{"formula": "Li2NiO2", "sg": "Immm", "xc": "r2SCAN+U", "density [g/cm³]": 3.76, "energy above competing phases [meV/atom]": 56}
{"formula": "ScNi4Zn", "sg": "F-43m", "case": "(111) surface, treated as non-magnetic", "xc": "RPBE", "surface energy [J/m2]": 1.61}
{"formula": "ReSbO6", "sg": "P2_1/m", "xc": "r2SCAN+rVV10", "net moment [μB/atom]": 0.00}
{"formula": "CrGeSbO6", "sg": "P42nm", "xc": "r2SCAN+U+rVV10", "largest atomic moment [μB]": 2.42, "magnetisation [T]": 0.00, "lead of parallel spins over the best other order [meV per magnetic atom]": -2}
{"formula": "cubic SrMoO3", "sg": "Pm-3m", "xc": "r²SCAN", "volume [Å³/atom]": 12.7}
{"formula": "Mg3SeS2", "sg": "Cc", "xc": "HSE", "energy of formation [eV/atom]": -1.51}
{"formula": "Mo5C2", "sg": "C2/c", "case": "(11-1) surface", "xc": "r²SCAN", "surface energy [J/m2]": 2.90}
{"formula": "Rh3Si7", "sg": "Im-3m", "xc": "r²SCAN", "density [g/cm³]": 5.78, "energy above competing phases [meV/atom]": 112, "cohesive energy [eV/atom]": 5.30, "states at Fermi level [per eV per atom]": 0.02}